DFT results

Cl-doped Σ5 (001) twist grain boundary of fcc Ir, 1.35 solute atoms/nm² by DFT-PBEsol (remark: the same calculation in r2SCAN missed its lab check) => ΔE_seg of the lowest-energy segregation site vs. the most stable bulk Ir site (negative = favourable) -1.90 eV